CsRbPdF6 (space group P3m1) by r2SCAN → effective mass of electrons in the (001) plane 6.8 m_0